Calculated properties

According to ωB97M-V/SMD//B3LYP-D4, the Si-O hydrolysis step in acidic wet etching of low-k OSG (modeled by the Si(CH$_3$)(OH)$_2$-OH cluster) with aqueous H$_3$O⁺ (3 additional explicit water molecules, 1 M etchant, associative mechanism) (remark: this method missed its lab check; probably too high, as the hydronium must stay beside the bond) has a ΔG‡(25 °C, largest rise from reactants or any earlier minimum) of 76.5 kJ mol⁻¹, a log10(k$_{Eyring}$/s⁻¹) per bond at 25 °C with 1 mol/L etchant of -0.6 and a decimal logarithm of the second-order Eyring rate coefficient per bond in dm³ mol⁻¹ s⁻¹ at 25 °C and infinite dilution of -0.6.
According to PBEsol on HSE06 geometries, a vacancy of B in h-BN (space group P63/mmc) (at the measured lattice, charge 0, spin 1/2, about C2v symmetry, nucleus: B with 3 N at 1.44 to 1.45 Å, 3.72 Å from the atom with the most spin, mean of 2 alike) (remark: may be spin-contaminated) has a ¹¹B Fermi contact term A$_{iso}$ of 7.56 MHz, a b(¹¹B) (A∥ = a + 2b) of 1.37 MHz, a ¹¹B quadrupolar coupling constant C$_Q$ of 3.41 MHz and a spin-up minus spin-down electron count in the atom's Voronoi cell of 0.007 electrons.
According to r2SCAN meta-GGA, an O atom (bonded to 2 In and 2 Ga; 3.31 Å from the defect) at an O vacancy (charge 0; the missing O was bonded to 1 In and 2 Ga; nearest metals In at 1.5 Å, Ga at 1.9 Å, In at 3.2 Å, Ga at 3.2 Å and Ga at 3.4 Å) in amorphous In-Ga oxide (In:Ga = 2:1) (remark: not checked against measurements; a learned potential made the glass; includes a lasting rearrangement of the glass; with the core hole its sign may differ) has an initial-state O 1s core-level binding energy shift relative to the O average in the defect-free film of -0.32 eV and an O 1s binding energy shift without final-state effects, relative to the same atom in the absence of the defect of -0.20 eV.
At the HSE06-D3(BJ) on r²SCAN+rVV10 geometries level, an antiparallel bilayer with CdCl$_2$ over HfSe$_2$ in the intermediate stacking half-way from AbC AcB to AbC BaC (bottom-up stacking notation, uppercase anions, strained into a commensurate 1×1 cell) (remark: not checked against measurements; sensitive to the layer spacing, which this method didn't relax) shows a relative energy ΔE (reference: AbC AcB stacking) of 21.68 meV per unit cell.
At the r²SCAN+rVV10//rev-vdW-DF2 level, the formation of SiH$_2$CH$_3$* and H* from SiH$_3$CH$_3$* on the Ni/Si-terminated NiSi(111) slab with CO preadsorbed at a surface density of 8.6 nm⁻² (1.16 nm² surface supercell) (remark: the same calculation in rev-vdW-DF2 missed its lab check on clean surfaces' barriers; the surface itself rearranges) shows a reaction barrier measured from the adsorbed reactant of 0.95 eV, a transition-state energy relative to the gas-phase reactant of 0.59 eV and a difference in gas-referenced transition-state energy between the covered and clean surfaces (covered − clean) of 0.89 eV.
At the r²SCAN+rVV10 level, B2H6 adsorbed on GaN(0001), with NH2 on three in four of the top Ga atoms and NH3 on the rest (coverage 0.95 per nm², intact) (remark: the slab has an unscreened polarization field) shows a Q$_{Bader}$(adsorbate), net of -0.02 e and a vacuum level shift ΔE$_{vac}$ due to adsorption of 0.07 eV.
According to HISS, an interstitial nitrogen atom (N$_{\mathrm{i}}$) in m-zirconium dioxide (spin-polarized, total moment 0 μB at charge state +5 and 1 μB at charge state +4, not the lowest-energy structure but a metastable one at charge state +5) (remark: one charge is never the lowest (negative U); an unsure charge correction) has a mass-weighted displacement ΔQ between charge states +5 and +4 of 2.39 amu^½ Å and a maximum atomic displacement between charge states +5 and +4 of 0.27 Å.
According to r²SCAN on HSE06 geometries, the complex formed by yttrium on the hafnium site and niobium on the hafnium site (Y$_{\mathrm{Hf}}$–Nb$_{\mathrm{Hf}}$) in monoclinic hafnia (space group P2$_1$/c, No. 14) (charge +1, spin 1/2, about C1 symmetry, nucleus: O with 3 Hf at 2.06 to 2.17 Å, 2.62 Å from the atom with the most spin) has a ¹⁷O quadrupolar coupling constant C$_Q$ of -1.71 MHz and a spin-up minus spin-down electron count in the atom's Voronoi cell of 0.114 electrons.
According to PBEsol on rescaled r²SCAN geometries, titanium (Ti) (space group P6$_3$/mmc, No. 194) (remark: not checked against measurements) has a ballistic conductance per cross-sectional area of the bulk crystal for [11$\bar{2}$$\bar{3}$] transport at room temperature of 0.713 ×10¹⁵ S/m².
At the r²SCAN with semicore states level, an In atom (bonded to 6 O at 2.13 to 2.42 Å) in amorphous In-Ga-Zn-O (In:Ga:Zn = 10:1:1) (defect-free quenched configuration #6) (remark: such values missed their lab check, which had only other elements; a learned potential made the glass) shows a C_Q (e²qQ/h) of ¹¹⁵In of -188 MHz.
At the DFT (PBEsol) level, silicon diffusion along the [001]-tilt Σ13 (510) symmetric grain boundary in bcc W (remark: the same calculation in r2SCAN missed its lab check) shows an energy penalty for substitutional occupancy by Si relative to its most stable state there of 0.45 eV, an E(Si_W + V_W pair) − E(most stable Si state there) of 1.55 eV and a Si interstitial(cy) energy relative to the Si ground-state configuration there of 0.00 eV.
At the r2SCAN meta-GGA level, H_i close to the Si(111)–SiO$_2$ boundary (interface 1, depth 2.0 Å (a-SiO$_2$), coordinated by 1 O at charge +1 and by 1 Si at charge -1, E$_F$ = Si VBM, H$_2$ reference molecules) (remark: one site in one model; not checked against measurements) shows a formation energy of the defect with charge q = +1 of 0.91 eV.